Computed values

silver aluminium telluride (Pm, no. 6), +1.5% [100] uniaxial strain
functional: DFT (PBEsol)
remark: doubtful: the average over energy may be far from the value at the Fermi level itself, and can even change the other way
density of states within about 0.4 eV of the Fermi energy: 0.472 states/eV per atom

hafnium titanium nitride (HfTi3N2) (Pmn2_1, no. 31), +1.2% equibiaxial strain in (001)
functional: DFT (PBEsol)
density of states within about 0.4 eV of the Fermi energy: 0.520 states/eV per atom
E_strain: 3.832 meV atom⁻¹
average in-plane stress (tensile positive): 4.074 GPa

cobalt boride (Co4B3) (C2/c, no. 15)
functional: DFT (PBEsol)
density of states within about 0.4 eV of the Fermi energy: 0.958 states/eV per atom
degree of spin polarisation around E_F: -20.70 %
maximum spin magnetic moment on a single atom: 0.275 Bohr magnetons

tungsten molybdenum silicide (W3MoSi8) (C2/m, no. 12), -1.5% equibiaxial strain in (010)
functional: DFT (PBEsol)
density of states within about 0.4 eV of the Fermi energy: 0.111 states/eV per atom
E_strain: 11.87 meV atom⁻¹
average in-plane stress (tensile positive): -9.725 GPa

TaSiC2 (P3m1, no. 156), pressurized to 6 GPa
functional: DFT (PBEsol)
density of states within about 0.4 eV of the Fermi energy: 0.303 states/eV per atom

W3VSe4Te4 (P3m1, no. 156)
functional: DFT-LDA
density of states within about 0.4 eV of the Fermi energy: 0.229 states/eV per atom
degree of spin polarisation around E_F: -18.98 %
maximum spin magnetic moment on a single atom: 0.702 Bohr magnetons

Sr-V compound SrV2 (P4_332, no. 212)
functional: r2SCAN meta-GGA
remark: not the ground state
density of states within about 0.4 eV of the Fermi energy: 1.095 states/eV per atom
degree of spin polarisation around E_F: 21.78 %
maximum spin magnetic moment on a single atom: 1.003 Bohr magnetons

Ga5Al5C6As2 (P3m1, no. 156), +1% (0001) biaxial strain, out-of-plane dimension fixed
functional: DFT (PBEsol)
density of states within about 0.4 eV of the Fermi energy: 0.107 states/eV per atom
average in-plane stress (tensile positive): 3.021 GPa

Ga2InB3P6 (P3m1, no. 156)
functional: rev-vdW-DF2
density of states within about 0.4 eV of the Fermi energy: 0.275 states/eV per atom

rock-salt TiC (Fm-3m)
functional: PW91
density of states within about 0.4 eV of the Fermi energy: 0.163 states/eV per atom

tantalum niobium sulfide (Ta3NbS8) (Pmm2, no. 25), +1% equibiaxial strain in (010)
functional: DFT (PBEsol)
remark: doubtful
density of states within about 0.4 eV of the Fermi energy: 0.631 states/eV per atom

Li4Ga4SSe7 (P3m1, no. 156)
functional: r²SCAN+D3(BJ)
density of states within about 0.4 eV of the Fermi energy: 0.110 states/eV per atom

hafnium carbide (Hf8C5) (R-3m, no. 166), +1% equibiaxial strain in (0001)
functional: revTPSS
density of states within about 0.4 eV of the Fermi energy: 0.400 states/eV per atom

sodium cobalt zirconium hydride (NaCoZr2H11) (C2/m, no. 12)
functional: DFT (PBE)
density of states within about 0.4 eV of the Fermi energy: 0.156 states/eV per atom

Li6CdTl5 (P3m1)
functional: DFT (PBEsol)
density of states within about 0.4 eV of the Fermi energy: 0.348 states/eV per atom

Hf5As5O2 (C2/m, no. 12)
functional: r2SCAN meta-GGA
density of states within about 0.4 eV of the Fermi energy: 0.335 states/eV per atom

Ge3Si5C4 (Pm, no. 6), +2.4% equibiaxial strain in (100)
functional: DFT (PBEsol)
density of states within about 0.4 eV of the Fermi energy: 0.169 states/eV per atom

NiCo2S4 (Fd-3m), +1.6% uniaxial strain along [110], other dimensions held
functional: DFT (PBEsol)
density of states within about 0.4 eV of the Fermi energy: 0.534 states/eV per atom
E_strain: 2.195 meV atom⁻¹
uniaxial tensile stress (negative in compression): 3.499 GPa

CoNi3Si8 (P4/mmm), +1.12% shear strain between [110] and [001]
functional: DFT (PBEsol)
density of states within about 0.4 eV of the Fermi energy: 0.182 states/eV per atom
E_strain: 0.541 meV atom⁻¹
shear component of the stress tensor: 1.218 GPa

titanium chromium oxide (TiCrO4) (Pmn2_1, no. 31), shear strain of +1.5% between the [010] and [001] directions
functional: r2SCAN meta-GGA
density of states within about 0.4 eV of the Fermi energy: 0.158 states/eV per atom
degree of spin polarisation around E_F: 100 %
maximum spin magnetic moment on a single atom: 1.757 Bohr magnetons

TaWS2Se2 (P3m1, no. 156)
functional: PBE+D3(BJ)
density of states within about 0.4 eV of the Fermi energy: 0.344 states/eV per atom

Ni-Pt-Co compound Ni9Pt2Co (P4/mmm, no. 123)
functional: DFT (PBEsol)
density of states within about 0.4 eV of the Fermi energy: 1.455 states/eV per atom
degree of spin polarisation around E_F: -63.20 %
maximum spin magnetic moment on a single atom: 1.910 Bohr magnetons

nickel vanadium telluride (NiVTe4) (P2_1/m, no. 11), uniaxial strain ∥ [010]: +2.4%, transverse dimensions constant
functional: DFT (PBEsol)
density of states within about 0.4 eV of the Fermi energy: 0.622 states/eV per atom
E_strain: 3.191 meV atom⁻¹
uniaxial tensile stress (negative in compression): 1.768 GPa

Fe3Sn (Fm-3m), spins ferromagnetic
functional: r2SCAN meta-GGA
density of states within about 0.4 eV of the Fermi energy: 0.814 states/eV per atom
degree of spin polarisation around E_F: -60.23 %
maximum spin magnetic moment on a single atom: 2.788 Bohr magnetons
experiment: Fe3Sn (D0_19, P63/mmc): ordered moment = 2.27 μB (for Fe, 77 K)

Li-Cd-In compound Li6CdIn5 (P3m1, no. 156), -1.6% equibiaxial strain in (0001)
functional: DFT (PBEsol)
remark: doubtful
density of states within about 0.4 eV of the Fermi energy: 0.138 states/eV per atom

ZrTa2Mo3C6 (P2/m), +0.8% biaxial strain in the (001) plane
functional: DFT (PBE)
density of states within about 0.4 eV of the Fermi energy: 0.416 states/eV per atom

Cr-Fe-Rh compound CrFeRh2 (Pmmm, no. 47)
functional: DFT (PBEsol)
remark: doubtful
density of states within about 0.4 eV of the Fermi energy: 1.061 states/eV per atom
degree of spin polarisation around E_F: -12.11 %
maximum spin magnetic moment on a single atom: 2.551 Bohr magnetons

Ti4SiC (Imma, no. 74)
functional: rev-vdW-DF2
density of states within about 0.4 eV of the Fermi energy: 0.834 states/eV per atom

Ta2MoCo9 (R3m)
functional: DFT (PBE)
density of states within about 0.4 eV of the Fermi energy: 0.952 states/eV per atom

HgBa2Ca2Pd3O8 (P4/mmm)
functional: DFT (PBEsol)
remark: doubtful
density of states within about 0.4 eV of the Fermi energy: 0.245 states/eV per atom

elemental tin (Pmmn, no. 59)
functional: DFT (PBE)
density of states within about 0.4 eV of the Fermi energy: 0.549 states/eV per atom

AlB2N3 (P3m1, no. 156)
functional: DFT-LDA
remark: doubtful
density of states within about 0.4 eV of the Fermi energy: 0.182 states/eV per atom